Calculated properties

r2SCAN run on GaAs, Te-Si pair (Te_As–Si_As), charge state 0 (remark: such values missed their lab check, which had only other elements; one k-point can split like atoms by about 0.3 eV) finished: ΔEB(Ga 2p) w.r.t. perfect bulk (initial-state approx., 1 atom, 1.5 Å from defect center) = -0.25 eV, Ga 2p ΔBE (initial state, defective minus perfect crystal, 2-atom average at 3.1 Å from the defect center) = -0.46 eV, Ga 2p ΔBE (initial state, defective minus perfect crystal, 2-atom average at 3.3 Å from the defect center) = 0.25 eV, ΔEB(Ga 2p) w.r.t. perfect bulk (initial-state approx., 1 atom, 4.2 Å from defect center) = -0.51 eV, ΔEB(Ga 2p) w.r.t. perfect bulk (initial-state approx., 1 atom, 4.5 Å from defect center) = 0.27 eV